{"formula": "(0001)-cut slab of B4 (wurtzite, P63mc) GaN with 6 cationic layers and vacuum on both sides", "case": "2×2 cell, with 4 × (F⁻ added on the positive face and H⁺ added on the negative face) per 35 Å² cell", "xc": "r²SCAN+rVV10", "remark": "not checked against measurements; unsure, as the film's gap is nearly or fully closed in r2SCAN+rVV10; rough", "energy of a triplet state above the singlet [eV]": 1.4}